r²SCAN predicts that ordered MoGe0.5Si1.5 (P4mm) has an enthalpy of formation of -0.4 eV atom⁻¹. r²SCAN predicts that ordered GaTa0.5Nb0.5O4 (Cm) has a static ε_r of 14. PET-MAD-S 1.6 (machine-learned potential) predicts that BaSiF6 (Fm-3m) (remark: without LO-TO splitting) has a highest Γ-point phonon frequency of 704 cm⁻¹. DFT-LDA predicts that ordered Mg0.6Zn0.2Cd0.2 (Imm2) has a density of states N(E) averaged over approximately E_F ± 0.2 eV of 0.315 states/eV per atom. r²SCAN+SOC gives HgIn4P4Se (R3m) (remark: doubtful: it includes the strain energy of another functional's geometry) an enthalpy of formation of -0.4 eV atom⁻¹. r²SCAN predicts that Pd2Ga3 (P-3m1) (on the lattice of Pd2Al3) has a lowest zone-centre optic mode frequency (negative when imaginary) of 99.54 cm⁻¹. MACE-MPA-0+D3(BJ) (machine-learned potential) gives ordered Cd0.25Zn0.75O (P-4m2) a compression modulus of 121 GPa. PET-OMat-S (machine-learned potential) gives Na2CaPbCl6 (R3) a second-order elastic constant C44 of 11.40 GPa, a ν_VRH of 0.324, a longitudinal sound velocity v_l (polycrystalline) of 3.469 km/s, a v_t (polycrystal) of 1.770 km/s and a Θ_D (elastic) of 193.3 K. r²SCAN predicts that LaNiAs (I41md) (on the lattice of LaPtAs) has an average nearest-neighbour interatomic distance of 2.725 Å and an avg. NN distance at the Ni site (3 neighbors) of 2.488 Å. MS-PBEl predicts that LiNbO3-type ZnGeO3 (R3c) has an enthalpy of formation of -1.4 eV atom⁻¹. GGA-PBEsol predicts that CaScTaPt2 (I-4m2) has a lowest zone-centre optic mode frequency (negative when imaginary) of 109.6 cm⁻¹, a basal-plane resistivity due to electron-phonon scattering at room temperature of 28.20 micro-ohm cm, a c-axis electron-phonon resistivity at room temperature of 34.20 micro-ohm cm, an electron-phonon coupling parameter of 0.246 and an electron mean free path at room temperature of 9.817 nm. HSE predicts that HgZn3Se4 (P3m1) (on the lattice of HgZn3S4) has a computed VBM–CBM gap of 1.7 eV.